## In-Zn-O in the amorphous phase (In:Zn at. ratio 1:2), In atom (bonded to 6 O at 2.13 to 2.42 Å), defect-free quenched configuration #7
r2SCAN with semicore states results
remark: such values missed their lab check, which had only other elements; a learned potential made the glass; the sign means little, as η is near 1
quadrupole coupling C_Q of ¹¹⁵In: -199 MHz